- Nb2W3Mo2 (space group R-3m), neutral antisite Mo on the Nb sublattice (MoNb), 28-atom supercell, elemental reference states: DFT-PBEsol formation energy 0.24 eV
- Hf3ZrCo4 (space group R-3m), neutral vacancy on the Hf sublattice (VHf) (site 2 of 2), 32-atom supercell, elemental reference states: DFT-r2SCAN formation energy 3.16 eV
- CuGaSiSe4 (space group I-4), neutral vacancy on the Cu sublattice (VCu), 35-atom supercell, elemental reference states: r²SCAN+D3(BJ)-ATM formation energy 0.93 eV
- NiAg2Cu4 (space group I4mm), neutral vacancy on the Ni sublattice (VNi), 35-atom supercell, elemental reference states: PET-OMat-S (machine-learned potential) formation energy 0.62 eV